## Ba₃Zn₅In₂O₁₁ (F4̄3m)
DFT-r2SCAN results
mean electron effective mass: 0.29 m_e